| Formula | System | Functional | Remark | Binding energy (positive if they attract) (C_P(-1) + Cd_In(-1) + 4 h⁺ → C_P–Cd_In(+2)) [eV] |
|---|---|---|---|---|
| ZB InP | Cd-C pair (Cd_In–C_P) | HSE06 | C_P–Cd_In(+2) can rearrange into a lower defect; the host may rearrange around C_P–Cd_In(+2); C_P–Cd_In can rearrange into a lower defect | 0.41 |